Computed values

rhombohedral BaTiO3, manganese on the titanium site / DD-RSH-CAM / nearest-neighbour Mn–O distance, charge state +3 1.77 Å / distance of the Mn atom from the lattice site, charge +3 0.23 Å / nearest-neighbour Mn–O distance, charge state +2 1.84 Å / distance of the Mn atom from the lattice site, charge +2 0.33 Å / nearest-neighbour Mn–O distance, charge state 0 1.83 Å / distance of the Mn atom from the lattice site, charge 0 0.10 Å
WO3 [No. 14], manganese on the tungsten site / HSE06 / nearest-neighbour Mn–O distance, charge state -5 1.80 Å / distance of the Mn atom from the lattice site, charge -5 0.11 Å